First-principles data

| Compound | Space group | System | Theory | Result |
|---|---|---|---|---|
| hcp Tc | P6_3/mmc | -1.2% [1-100] uniaxial strain | PET-OMAD-S (machine-learned potential) | energy relative to the unstrained cell 1.439 meV/atom; uniaxial stress, positive in tension -3.003 GPa |
| Cu2S3Sn | Cc | under biaxial strain of +2.4% in the (001) plane, other dimensions fixed | SevenNet-0 (machine-learned potential) | energy relative to the unstrained cell 9.679 meV/atom; mean in-plane stress, positive in tension 2.982 GPa |